| crystal | space group | method | Debye temperature (elastic) [K] |
|---|---|---|---|
| AgBS₂ | I4̄2d | DFT (PBEsol) | 303.7 |